Simulation summary

| Formula | Space group | Functional | Result |
|---|---|---|---|
| Mn2CrO6 | No. 136 | r²SCAN | largest atomic moment 2.42 μB; magnetisation 0.00 T; lead of parallel spins over the best other order -39 meV per magnetic atom |
| phi-Mn3Al10 | - | r²SCAN | largest atomic moment 2.35 μB; magnetisation 0.00 T; size of the spin polarisation at Fermi level 0.00 %; lead of parallel spins over the best other order -35 meV per magnetic atom |